amorphous SiO₂ with a surface OH density of 4.1 nm⁻², C atom (in a molecule with no bond to the surface; bonded to 2 H, N and C) of intact adsorbed (3-aminopropyl)triethoxysilane, at a coverage of 0.69/nm² / r²SCAN ΔSCF on r²SCAN+rVV10 geometries (remark: its lab check passed, but had no case like this; one small patch, and a learned potential made the glass; the surface is metastable, as it has a lower form) / C 1s binding energy (referenced to the vacuum level of the adsorbate-free surface, calibrated to one measured line) 291.39 eV